* K2TaSbO6 (R3): DD-RSH-CAM with spin-orbit coupling calculated Eg^dir − Eg (DD-RSH-CAM) 0.00 eV
* Mg4NiO5 (P6_3/mmc, hexagonal), temperature: 300: Boltzmann equation in r2SCAN+U mean relative phonon linewidth at room temperature (BTE, r2SCAN+U) 0.96 %, relative contribution of phonon coherences to the lattice thermal conductivity at room temperature (BTE, r2SCAN+U) 3.75 %